First-principles data

I41md TaAs(103) on R-3m CdCN2(01-12), fit 2
functional: r2SCAN+rVV10 with HSE06 band edges
remark: this method failed a lab check: a barrier's change between two metals on one substrate
electron injection barrier: 2.22 eV
hole injection barrier: 1.37 eV

cubic Ag (100)/hexagonal CuScO<sub>2</sub> (10-10) interface
functional: r2SCAN+rVV10
shortest interatomic distance across the interface: 2.34 Å
interface dipole (ID): 0.546 eV

R-3m Bi2Te2S(0001) on R-3m KPrS2(0001)
functional: r2SCAN+rVV10 with HSE06 band edges
remark: 4f levels left out
valence band offset (Bi<sub>2</sub>Te<sub>2</sub>S relative to KPrS<sub>2</sub>): -0.982 eV
conduction band offset (Bi<sub>2</sub>Te<sub>2</sub>S relative to KPrS<sub>2</sub>): -3.82 eV

Pnma PdGe(111) on I41/amd Sn(101), fit 2
functional: r2SCAN+rVV10
W<sub>sep</sub>: 1.88 J m⁻²
shortest interatomic distance across the interface: 2.62 Å
Φ(PdGe) − Φ(Sn): 0.403 eV

tetragonal Ba<sub>2</sub>PbO<sub>4</sub> (001)/SiO<sub>2</sub> (001) [P4<sub>1</sub>2<sub>1</sub>2] interface
functional: r2SCAN+rVV10
shortest interatomic distance across the interface: 1.61 Å

P63mc AlN(10-10) on P42/mnm SnO2(110), fit 3
functional: r2SCAN+rVV10
W<sub>sep</sub>: 1.80 J m⁻²
shortest interatomic distance across the interface: 1.74 Å
interface dipole (ID): -1.19 eV

hexagonal MgMoN<sub>2</sub> (0001)/orthorhombic Ta<sub>3</sub>N<sub>5</sub> (001) interface
functional: r2SCAN+rVV10
W<sub>sep</sub>: 3.10 J m⁻²
shortest interatomic distance across the interface: 1.97 Å
interface dipole (ID): -0.240 eV

Ru (0001) in contact with antifluorite-structured Na<sub>2</sub>O (110)
functional: r2SCAN+rVV10
remark: this method failed a lab check: a work of adhesion's change between two substrates
W<sub>sep</sub>: 1.23 J m⁻²
work of adhesion (limited to the metal's work of cohesion): 1.23 J m⁻²
contact angle (CA): 128 degrees